Calculated properties

HSE gives an O vacancy with added NH near the interface of SiO2 on Si(001) (model 2) (0.8 Å into the Si from interface 1) (remark: one site in one model; not checked against measurements) a passivation reaction energy (negative if exothermic) exchanging atoms with N2 molecules and H2 molecules (Fermi level at mid-gap of Si) of -1.42 eV and a passivation reaction energy (negative if exothermic) from NH3, releasing H2 (Fermi level at mid-gap of Si) of -0.31 eV.